Calculated properties

| compound | symmetry | functional | average distance from the Au site to its 2 nearest neighbors [angstrom] |
|---|---|---|---|
| monoclinic Cs3RbAu2P2 | Pm, No. 6 | hybrid DFT (HSE06) | 2.402 |